DFT results

r²SCAN gives perovskite calcium zirconium sulfide (for T = 300 K) an upper cut-off frequency enclosing 50% of the integrated spectral thermal conductivity κ(ω) for 100 nm grains of 60 cm⁻¹ and an upper cut-off frequency enclosing 90% of the integrated spectral thermal conductivity κ(ω) for 100 nm grains of 170 cm⁻¹.
r2SCAN+U+rVV10 and HSE06 predicts that C3H3LiMnO6 in P2_13 (remark: signs depend on the cell's orientation) has a piezoelectric strain coefficient d14 of 13.2 pC/N.
r²SCAN predicts that scandium palladium germanide (ScPdGe) in P-62m has a pressure derivative of the highest mode frequency of 3.7 cm-1/GPa, a Grueneisen coefficient of the highest-lying vibrational mode of 1.86, a minimum mode Grüneisen parameter for frequencies at or above 50 cm-1 of 1.38 and an incompressibility of 132 GPa.
r²SCAN gives Cu2HgSnS4 in I-42m a mean coefficient of linear thermal expansion at 1000 K of 10.9 ppm/°C and a mean coefficient of linear thermal expansion at 1300 K of 11.0 ppm/°C.
r²SCAN gives lithium molybdenum nitride (Li6MoN4) in P4_2/nmc (for T = 600 K) a 50% thermal conductivity accumulation frequency of 86 cm⁻¹ and a 90% thermal conductivity accumulation frequency of 353 cm⁻¹.
PBEsol+SOC gives hafnium titanium nitride (Hf2TiN) in Immm a ρ(300 K) of 29.0 μΩ-cm.
r2SCAN+SOC gives mobile holes (h⁺) in copper rhodium sulfide (CuRhS2) in R-3m (remark: The undoped crystal's own electrons and holes change the coefficient by 10 μV/K or more up to 10¹⁸ per cm³ at 600 K and up to 10¹⁹ at 900 K, and the second set's often at heavier doping and lower temperature too. Those values, of which some even have their sign reversed, hang on the gap, and on giving electrons and holes the same relaxation time. r2SCAN usually makes a gap too narrow. HSE06 gives these bands a gap of 1.65 eV) a max. power factor/τ (T = 300 K) of 29 ×10¹⁰ W/(m K² s), a max. power factor/τ (T = 600 K) of 65 ×10¹⁰ W/(m K² s) and a max. power factor/τ (T = 900 K) of 91 ×10¹⁰ W/(m K² s).
r2SCAN+rVV10 gives the Cs-Na-Bi compound Cs2NaBi in P6_3/mmc (for T = 300 K) a lattice contribution to the thermal conductivity of 0.65 W m-1 K-1, an isotopically pure κ_ph of 0.65 W m-1 K-1, a κ_ph with boundary scattering for 100 nm grains of 0.54 W m-1 K-1, a lattice heat diffusivity of 0.73 mm²/s, an isochoric volumetric heat capacity of 0.88 MJ/(m³ K) and a C_v-weighted anharmonic phonon linewidth as % of frequency of 2.9.